Computed values

## Rb₄As₂S₅ in Cc
r2SCANh results
net magnetic moment μ: 0.00 μB per atom

## indium bismuth phosphide In₂BiP in I-42d
HSE06 results
net magnetic moment μ: 0.00 μB per atom